Computed values

ωB97M-V//ωB97X-D3(BJ) run on gaseous MgCp(iPr), name: (cyclopentadienyl)(isopropyl)magnesium (remark: the ion is at best metastable) finished: Mg 3s share of the extra electron's orbital in the relaxed anion = 43 %, C 2p share of the extra electron's orbital in the relaxed anion = 9 %, C 2s share of the extra electron's orbital in the relaxed anion = 5 %, share of the extra electron's orbital in the relaxed anion that lies outside the free atoms' occupied shells = 42 %, root-mean-square radius of the extra electron's orbital in the relaxed anion = 3.2 Å